Task: estimate the PET-MAD-S 1.6 (machine-learned potential) result for Al2AsSb in R3m (ε_[11-20] = +1%, uniaxial).
Answer: orientation-averaged phonon thermal conductivity at room temperature 37.87 W/mK, κL (⊥ c, 300 K) 40.55 W/mK, lattice thermal conductivity κL along c at room temperature 32.52 W/mK and directionally averaged lattice thermal conductivity at room temperature without isotope scattering 38.55 W/mK

Q: What does PET-OMAD-S+D3(BJ) (machine-learned potential) give for Be2SSe in P-4m2 (+2% biaxial strain in the (100) plane)?
A: The orientation-averaged phonon thermal conductivity at room temperature is 84.52 W/mK, the κL (⊥ c, 300 K) is 94.85 W/mK, the lattice thermal conductivity κL along c at room temperature is 63.86 W/mK and the directionally averaged lattice thermal conductivity at room temperature without isotope scattering is 114.9 W/mK.

Task: estimate the DFT-PBEsol result for beta-strontium cyanamide in R-3m (external pressure of 2 GPa) (remark: doubtful).
Answer: orientation-averaged phonon thermal conductivity at room temperature 8.973 W/mK, κL (⊥ c, 300 K) 8.761 W/mK, lattice thermal conductivity κL along c at room temperature 9.398 W/mK and directionally averaged lattice thermal conductivity at room temperature without isotope scattering 9.001 W/mK

Task: estimate the PET-OMat-S (machine-learned potential) result for half-Heusler HfPtGe (external pressure of 5 GPa).
Answer: orientation-averaged phonon thermal conductivity at room temperature 16.73 W/mK and directionally averaged lattice thermal conductivity at room temperature without isotope scattering 17.11 W/mK